crystal & system & theory & remark & minimum Hf–O bond length [angstrom] & maximum Hf–O bond length [angstrom] & bond length between surface Hf and adsorbate F [angstrom] \\
\hline
clean m-HfO$_{2}$(001) & surface Hf atom (bonded to 6 O, and to F of the adsorbate; 1.0 Å below the adsorbate-free surface's top heavy atom) beside reacted ClF3 (split into ClF (on O) and 2 × F (on Hf)), 0.95 nm⁻² coverage & r2SCAN+rVV10 & the surface is metastable, as it has a lower form; other products may be lower & 2.02 & 2.59 & 2.16 \\